Computed values

Formula & Symmetry & System & Method & Elapsed time t at peak PE [fs] & Recoil atom displacement at peak potential energy [Å] & Shortest Ga-Ga interatomic distance in the supercell during the trajectory [Å] & Closest approach between any gallium atom and any antimony atom in the cell [Å] & Shortest Sb-Sb interatomic distance in the supercell during the trajectory [Å] \\
\hline
cubic gallium(III) antimonide & #216 & Sb knock-on, single 13.1 eV recoil event, 4 Ga nearest neighbours, 144-atom supercell at 0 K, initial velocity ~3° from [100] and 52° from the vector to one of those neighbours, aimed to miss the Ga atom 4.7 Å ahead by 2.0 Å & r2SCAN molecular dynamics & 232.1 & 4.05 & 2.13 & 2.25 & 2.55 \\